Computed values

| crystal | space group | case | theory | vacuum work function [eV] |
|---|---|---|---|---|
| monoclinic C3Cr2Yb2 | C2/m, monoclinic | (001) face, top layer Yb, then C | r²SCAN | 2.2 |
| Y4PtGa3 | Imm2 | (011) surface, ending in Y over Ga and Y | r²SCAN | 2.7 |
| orthorhombic Ge3NiY | Cmmm, orthorhombic | (001) face, top layer YGe, then NiGe2 | r²SCAN | 3.7 |
| monoclinic Ir2Mn | Cm, monoclinic | (100) face, top layer Ir, then Mn | r²SCAN | 4.8 |